- MoIr (Pm3̄m): r2SCAN (remark: doubtful: two programs disagree under PBEsol) extinction coefficient at 589 nm 3.968, extinction coefficient at 193 nm 2.596
- Cu₂CoI₄ (Fmm2): PBEsol (remark: doubtful: two programs disagree under PBEsol) extinction coefficient at 589 nm 0.547
- Ti3Co2RuSi3 (Amm2): PBEsol (remark: doubtful: two programs disagree under PBEsol) extinction coefficient at 589 nm 3.768
- W₃MoO₁₂ (I4mm): PBE0 (remark: doubtful) extinction coefficient at 589 nm 0.000
- Sr₂TcO₄ (I4/mmm): r2SCAN extinction coefficient at 589 nm 0.097, refractive index at 193 nm 2.242, extinction coefficient at 193 nm 0.728
- Ag₄C₄N₄Te₃S (Pm), +4.5% biaxial strain in the (001) plane, other dimensions held: GW (G0W0 from HSE06) (remark: doubtful) extinction coefficient at 589 nm 0.000
- WGe₂ (Fddd): PBEsol (remark: doubtful) extinction coefficient at 589 nm 3.465
- Pt5Cd (Cmmm): r2SCAN (remark: doubtful: two programs disagree under PBEsol) extinction coefficient at 589 nm 4.691, refractive index at 193 nm 1.714
- Ru₄Pd₄Ni (I4/mmm): PBEsol (remark: doubtful: two programs disagree under PBEsol) extinction coefficient at 589 nm 5.827
- PbBi2S4 (Cmcm): HSE06 (remark: doubtful) extinction coefficient at 589 nm 0.399
- TaP (I4₁md), -3% biaxial strain in the (100) plane: r2SCAN (remark: doubtful: two programs disagree under PBEsol) extinction coefficient at 589 nm 2.426
- Au₂CdSiS₃Se (Cm): r2SCAN (remark: doubtful: two programs disagree under PBEsol) extinction coefficient at 589 nm 0.189
- TiCoGe (P-62m): PBEsol (remark: doubtful: two programs disagree under PBEsol) extinction coefficient at 589 nm 3.389
- alpha-Cr, +0.5% biaxial strain in the (001) plane: r2SCAN (remark: doubtful: two programs disagree under PBEsol) extinction coefficient at 589 nm 4.140, extinction coefficient at 193 nm 2.391
- Ti₃Co₂PdSi₃ (Amm2): r2SCAN (remark: doubtful: two programs disagree under PBEsol) extinction coefficient at 589 nm 3.205
- SnCdSSe (P2/m), -2.4% biaxial strain in the (001) plane: mBJ (remark: doubtful) extinction coefficient at 589 nm 1.633
- V₄NiGaC₂ (P6̄m2): PBEsol (remark: doubtful: two programs disagree under PBEsol) extinction coefficient at 589 nm 3.493
- Nb2VSi2 (P4/mbm): PBEsol (remark: doubtful: two programs disagree under PBEsol) extinction coefficient at 589 nm 3.087
- MgHg3Se3Te (Pmm2): r2SCAN (remark: doubtful: two programs disagree under PBEsol) extinction coefficient at 589 nm 1.818
- HfTiFe₃Sb₂ (R3m): PBEsol (remark: doubtful: two programs disagree under PBEsol) extinction coefficient at 589 nm 2.621
- MgHg₃Se₂Te₂ (Cmm2), on the lattice of MgCd3Se2Te2: mBJ (remark: doubtful) extinction coefficient at 589 nm 0.513
- Ba₂Y₂O₅ (P2₁/c): HSE06 extinction coefficient at 589 nm 0.000
- Ti4N5 (I4/m), +5.4% shear strain between [110] and [001]: r2SCAN (remark: doubtful: two programs disagree under PBEsol) extinction coefficient at 589 nm 1.699
- RbBrI₆ (C2/m), on the lattice of CsBrI6: DD-RSH-CAM (remark: doubtful) extinction coefficient at 589 nm 0.000
- Li₄CdN₂ (C2/m), +1.2% biaxial strain in the (0001) plane: PBEsol (remark: doubtful) extinction coefficient at 589 nm 0.703
- Ca₄Al₂Ge₂AsP (Pm): PBEsol (remark: doubtful) extinction coefficient at 589 nm 1.513
- MnFe4Pd2Ni (P4/mmm): r2SCAN (remark: doubtful: two programs disagree under PBEsol) extinction coefficient at 589 nm 3.717, extinction coefficient at 193 nm 1.749
- CuAl2-type Cr₂B: PBEsol (remark: doubtful: two programs disagree under PBEsol) extinction coefficient at 589 nm 3.876
- Pt₅Au (Cmmm): PBEsol (remark: doubtful: two programs disagree under PBEsol) extinction coefficient at 589 nm 4.471
- AgCuTeO4 (I-4): PBEsol (remark: doubtful: two programs disagree under PBEsol) extinction coefficient at 589 nm 0.790
- BeHg₃S₄ (P4̄3m), at 1 GPa: HSE06 (remark: doubtful: the k-mesh, or the interpolation on it, may be too coarse) extinction coefficient at 589 nm 0.197
- Al₄GaN₄As (I4̄m2), +3% uniaxial strain along [001]: r2SCAN extinction coefficient at 589 nm 0.209, refractive index at 193 nm 2.515